First-principles data

| crystal | space group | theory | mean separation ⟨d⟩ between lutetium and its 8 closest neighbors [Å] |
|---|---|---|---|
| LuH2S2Cl | P21/m, monoclinic | DFT-r2SCAN | 2.790 |